{"compound": "CuIn", "space_group": "C2/m, monoclinic", "system": "Ge atom occupying an In lattice site (GeIn) (next to 6 Cu and 6 In), 1 in 15", "method": "DFT (PBEsol)", "density of states within about 0.4 eV of the Fermi level [states/eV per atom]": 0.260}